Task: estimate the HISS result for an O vacancy with added 2 H near the interface of orthorhombic Hf0.5Zr0.5O2(100) on amorphous SiO2 (3.0 Å into the orthorhombic Hf0.5Zr0.5O2 from interface 1) (remark: one site in one model; the same calculation in HSE06 missed its lab check).
Answer: defect charge transition energy (+2/0) above the valence band edge of orthorhombic Hf₀.₅Zr₀.₅O₂ 4.20 eV, defect charge transition energy (0/-1) above the valence band edge of orthorhombic Hf₀.₅Zr₀.₅O₂ 5.79 eV and defect charge transition energy (-1/-2) above the valence band edge of orthorhombic Hf₀.₅Zr₀.₅O₂ 6.17 eV

Q: What does HSE06 give for an O vacancy near the interface of orthorhombic Hf0.5Zr0.5O2(100) on amorphous Al2O3 (0.7 Å into the amorphous Al2O3 from interface 1) (remark: one site in one model; a lower structure may be missing; this method missed its lab check)?
A: The defect charge transition energy (+2/+1) above the valence band edge of orthorhombic Hf₀.₅Zr₀.₅O₂ is 4.42 eV.